Computed values

When the zirconium–vacancy complex (ZrHf–VO) in m-hafnium(IV) oxide (on the O site with 4 Hf neighbours at a mean 2.20 Å, net spin 0 μB at charge 0 and 1 μB at charge -1) is calculated with HSE06 + one-dimensional multiphonon theory (remark: such values missed their lab check badly, and real capture can be far faster), the direct multiphonon capture cross-section at 300 K (electron capture at charge 0) is 1.1e-14 cm², the direct multiphonon capture cross-section at 150 K (electron capture at charge 0) is 1.7e-14 cm², the direct multiphonon capture cross-section at 450 K (electron capture at charge 0) is 8.1e-15 cm², the direct multiphonon capture coefficient at 300 K (electron capture at charge 0) is 1e-07 cm³/s and the activation energy of the capture cross-section near 300 K (electron capture at charge 0) is -0.02 eV. When oxygen-site nitrogen (NO) in beta-gallium sesquioxide (on the O site with 3 Ga neighbours at a mean 1.91 Å, net spin 0 μB at charge +3 and 1 μB at charge +2, in a metastable form at charge +3) is calculated with r2SCAN + one-dimensional multiphonon theory with HSE06 coupling (remark: one charge is never the lowest (negative U); a lower electronic state was found; one charge would lose its carrier to a band; from an extrapolated curve; other routes probably dominate; such values missed their lab check badly, and real capture can be far faster), the direct multiphonon capture cross-section at 300 K (electron capture at charge +3) is 4.1e-22 cm².